Formula	System	Functional	e²Qq/h of ¹¹⁵In [MHz]	Spin-up minus spin-down electron count in the atom's Voronoi cell [electrons]
bixbyite indium oxide	bromine atom occupying an oxygen lattice site (Br_O), charge +2, spin 1/2, about C1 symmetry, nucleus: In with 5 O at 2.06 to 2.22 Å and 1 Br at 2.97 Å, 5.12 Å from the atom with the most spin	r2SCAN on HSE06 geometries	146	0.005